First-principles data

crystal  case  functional  remark  Fermi level above the 4H-SiC VBM at which charge states -1 and -2 have equal formation energy [eV]
Al on Si's site with added H near the interface of nitrided SiO2 on the polar faces of 4H-SiC  0.5 Å into the 4H-SiC from interface 1, the Si face, (0001), of 4H-SiC against nitrided SiO2  DFT-r2SCAN  one site in one model; a metastable level in HSE06; the same calculation in HSE06 missed its lab check  1.35